At the LDA level, InZn2Hf3 in P4/mmm shows a formation energy of -0.23 eV per atom.
According to r²SCAN-L, Cd2MgBeTe4 in P-42m has a formation energy of -0.60 eV per atom.
According to r2SCAN, CdMn2ZrO6 in R3 has a formation energy of -2.37 eV per atom.
At the SG4 level, Zn2Mg2CdSTe4 in Cm shows a formation energy of -0.56 eV per atom.